Simulation summary

Task: estimate the rev-vdW-DF2 result for the bond-breaking step HCOOH* → CHOH* + oxygen adatom on iridium (111) with a preadsorbed CO density of 7.8 nm⁻² (slab cell with a surface area of 1.03 nm²) (remark: this method missed its lab check on clean surfaces' barriers; the layer rearranges into a higher form than its reference, and a lower one may exist; the barrier may be too high, as the path starts above the reactants' lowest state).
Answer: reverse activation barrier from the separately adsorbed products 0.77 eV

Task: estimate the optB88-vdW//rev-vdW-DF2 result for the reaction NH3* + F* → NH2* + HF* on Ru(0001) precovered with 11.8 F per nm² (1.02 nm² cell) (remark: the same calculation in rev-vdW-DF2 missed its lab check on clean surfaces' barriers; an adsorbed state may be short-lived).
Answer: reverse activation barrier from the separately adsorbed products 0.98 eV

Task: estimate the RPBE//rev-vdW-DF2 result for SiHCl3* → SiHCl2* + Cl* on CsCl-type RuSi(110), Ru/Si termination, 2.1 C(CH2)3 per nm² precoverage (0.97 nm² cell, tmm: trimethylenemethane).
Answer: reverse activation barrier from the separately adsorbed products 1.72 eV and apparent activation energy relative to the gas-phase reactant 1.38 eV

Task: estimate the rev-vdW-DF2 result for the dissociation of adsorbed SiH3Cl into adsorbed SiH3 and adsorbed Cl on the Si-terminated (110) surface of Mo3Si precovered with 8.9 Cl per nm² (slab cell with a surface area of 1.35 nm²) (remark: this method missed its lab check on clean surfaces' barriers; the layer rearranges into a higher form than its reference, and a lower one may exist; the saddle has no imaginary mode on a rigid slab; DFT didn't follow the whole path).
Answer: reverse activation barrier from the separately adsorbed products 0.93 eV